monoclinic hafnium dioxide, (Li_i + Al_Hf) complex, charge +1, spin 1/2, about C1 symmetry, nucleus: O with 3 Hf at 2.05 to 2.12 Å, 4.93 Å from the atom with the most spin
functional: r²SCAN on HSE06 geometries
remark: in a test radical the isotropic part was over 25% off the all-electron value
isotropic hyperfine interaction with the oxygen-17 nucleus: -3.65 MHz
¹⁷O dipolar hyperfine coupling T (A∥ = a_iso + 2T): -3.03 MHz

beta-gallia, point defect K_Ga, charge -1, spin 1/2, on the Ga site with 6 O at a mean 2.00 Å, about C1 symmetry, nucleus: O with 3 Ga at 1.85 to 1.97 Å, 2.5 Å from the atom with the most spin
functional: HSE06 hybrid DFT
remark: this charge is never the stable one
isotropic hyperfine interaction with the oxygen-17 nucleus: -33.4 MHz
¹⁷O dipolar hyperfine coupling T (A∥ = a_iso + 2T): -20.8 MHz
¹⁷O NQCC: 3.35 MHz
nuclear quadrupole coupling asymmetry η: 0.61
spin-up minus spin-down electron count in the atom's Voronoi cell: 0.119 electrons
integrated s spin density inside the atomic PAW sphere: 0.005 electrons

corundum (aluminium oxide), (V_Al + Hf_Al) complex, charge 0, spin 1, about C1 symmetry, nucleus: O with 3 Al at 1.87 to 1.93 Å, 3.26 Å from the atom with the most spin
functional: PBEsol on HSE06 geometries
isotropic hyperfine interaction with the oxygen-17 nucleus: -13.5 MHz
¹⁷O dipolar hyperfine coupling T (A∥ = a_iso + 2T): -45.9 MHz
¹⁷O NQCC: -8.80 MHz
spin-up minus spin-down electron count in the atom's Voronoi cell: 0.595 electrons

rutile germanium oxide, (Ga_Ge + Ga_Ge) complex, charge 0, spin 1, about Cs symmetry, nucleus: O with 2 Ge at 1.96 to 2.02 Å and 1 Ga at 2.08 Å, 3.0 Å from the atom with the most spin
functional: r²SCAN on HSE06 geometries
remark: in a test radical the isotropic part was over 25% off the all-electron value
isotropic hyperfine interaction with the oxygen-17 nucleus: -34.9 MHz
¹⁷O dipolar hyperfine coupling T (A∥ = a_iso + 2T): -44.5 MHz

baddeleyite (zirconium oxide), point defect Ir_Zr, charge +2, spin 3/2, about C1 symmetry, nucleus: O with 1 Ir at 1.94 Å and 3 Zr at 2.29 to 2.67 Å, 1.94 Å from the atom with the most spin
functional: DD-PBE0 on HSE06 geometries
isotropic hyperfine interaction with the oxygen-17 nucleus: -6.06 MHz
¹⁷O dipolar hyperfine coupling T (A∥ = a_iso + 2T): 6.83 MHz
¹⁷O NQCC: -4.43 MHz
spin-up minus spin-down electron count in the atom's Voronoi cell: 0.237 electrons

α-quartz silicon(IV) oxide in P3_221, (P_Si + Ga_Si) complex, charge +1, spin 1/2, about C1 symmetry, nucleus: O with 1 Si at 1.60 Å and 1 Ga at 1.75 Å, 2.92 Å from the atom with the most spin
functional: DD-PBE0 on HSE06 geometries
remark: HSE06, which gave the structure, may spread the hole too far
isotropic hyperfine interaction with the oxygen-17 nucleus: -1.80 MHz
¹⁷O dipolar hyperfine coupling T (A∥ = a_iso + 2T): -5.62 MHz
¹⁷O NQCC: -5.91 MHz
spin-up minus spin-down electron count in the atom's Voronoi cell: 0.028 electrons

ordered Hf0.5Zr0.5O2 in Pc, point defect Mn_Hf, polar orthorhombic phase, Hf and Zr in alternate (001) planes, charge -2, spin 5/2, about C1 symmetry, nucleus: O with 1 Zr at 2.04 Å, 1 Hf at 2.06 Å and 1 Mn at 2.09 Å, 2.09 Å from the atom with the most spin
functional: r²SCAN on HSE06 geometries
remark: in a test radical the isotropic part was over 25% off the all-electron value
isotropic hyperfine interaction with the oxygen-17 nucleus: -7.65 MHz
¹⁷O dipolar hyperfine coupling T (A∥ = a_iso + 2T): -0.91 MHz

anatase TiO2 in I41/amd, Cr on Ti's site, charge +1, spin 1/2, about Cs symmetry, nucleus: O with 2 Ti at 1.93 to 1.96 Å and 1 Cr at 1.98 Å, 1.98 Å from the atom with the most spin
functional: DD-PBE0 on HSE06 geometries
isotropic hyperfine interaction with the oxygen-17 nucleus: 1.68 MHz
¹⁷O dipolar hyperfine coupling T (A∥ = a_iso + 2T): 1.80 MHz
¹⁷O NQCC: -2.96 MHz
spin-up minus spin-down electron count in the atom's Voronoi cell: -0.010 electrons

C-type yttrium(III) oxide, (Zr_Y + Si_Y) complex, charge +1, spin 1/2, on the Y site with 6 O at a mean 2.28 Å and the Y site with 6 O at a mean 2.28 Å, about C1 symmetry, nucleus: O with 1 Si at 1.66 Å, 2 Y at 2.49 to 2.66 Å and 1 Zr at 2.76 Å, 2.76 Å from the atom with the most spin
functional: PBEsol on HSE06 geometries
remark: this charge is never the stable one
isotropic hyperfine interaction with the oxygen-17 nucleus: -39.2 MHz
¹⁷O dipolar hyperfine coupling T (A∥ = a_iso + 2T): -1.81 MHz
¹⁷O NQCC: -3.78 MHz
spin-up minus spin-down electron count in the atom's Voronoi cell: 0.054 electrons

A-lanthanum(III) oxide, (N_O + Hf_La) complex, charge +1, spin 1/2, on the O site with 6 La at a mean 2.73 Å, about C1 symmetry, nucleus: O with 4 La at 2.36 to 2.48 Å, 4.88 Å from the atom with the most spin
functional: HSE06 hybrid DFT
remark: this charge is never the stable one
isotropic hyperfine interaction with the oxygen-17 nucleus: -4.73 MHz
¹⁷O dipolar hyperfine coupling T (A∥ = a_iso + 2T): -2.03 MHz
¹⁷O NQCC: -0.69 MHz
nuclear quadrupole coupling asymmetry η: 0.54
spin-up minus spin-down electron count in the atom's Voronoi cell: 0.012 electrons
integrated s spin density inside the atomic PAW sphere: 0.001 electrons

bixbyite In2O3 in Ia-3, Te on O's site, charge +1, spin 1/2, about C1 symmetry, nucleus: O with 3 In at 2.18 to 2.22 Å and 1 Te at 2.25 Å, 2.25 Å from the atom with the most spin
functional: DD-PBE0 on HSE06 geometries
remark: this charge is never the stable one
isotropic hyperfine interaction with the oxygen-17 nucleus: -153 MHz
¹⁷O dipolar hyperfine coupling T (A∥ = a_iso + 2T): -41.3 MHz
¹⁷O NQCC: -4.20 MHz
spin-up minus spin-down electron count in the atom's Voronoi cell: 0.260 electrons

tetragonal SrTiO3 in I4/mcm, Re on Ti's site, charge +1, spin 1, about C1 symmetry, nucleus: O with 1 Re at 1.93 Å, 1 Ti at 2.04 Å and 2 Sr at 2.69 to 2.70 Å, 1.93 Å from the atom with the most spin
functional: PBEsol on HSE06 geometries
remark: some of the distortion may be the host's own
isotropic hyperfine interaction with the oxygen-17 nucleus: 0.46 MHz
¹⁷O dipolar hyperfine coupling T (A∥ = a_iso + 2T): -4.90 MHz
¹⁷O NQCC: -1.82 MHz
spin-up minus spin-down electron count in the atom's Voronoi cell: 0.067 electrons

Si2N2O in Cmc21, B on Si's site next to P on Si's site, charge +1, spin 1/2, about C1 symmetry, nucleus: O with 2 Si at 1.61 to 1.65 Å, 2.69 Å from the atom with the most spin
functional: DD-PBE0 on HSE06 geometries
remark: not fully relaxed
isotropic hyperfine interaction with the oxygen-17 nucleus: -12.9 MHz
¹⁷O dipolar hyperfine coupling T (A∥ = a_iso + 2T): -3.98 MHz
¹⁷O NQCC: -5.45 MHz
spin-up minus spin-down electron count in the atom's Voronoi cell: 0.021 electrons

wurtzite ZnO in P63mc, S on O's site, charge +1, spin 1/2, about C1 symmetry, nucleus: O with 4 Zn at 1.96 to 1.98 Å, 3.24 Å from the atom with the most spin
functional: PBEsol on HSE06 geometries
remark: this charge is never the stable one; not fully relaxed; probably depends on the cell's size; sensitive to the k-mesh; rough, as it's sensitive to the k-mesh
isotropic hyperfine interaction with the oxygen-17 nucleus: -0.68 MHz
¹⁷O dipolar hyperfine coupling T (A∥ = a_iso + 2T): -2.70 MHz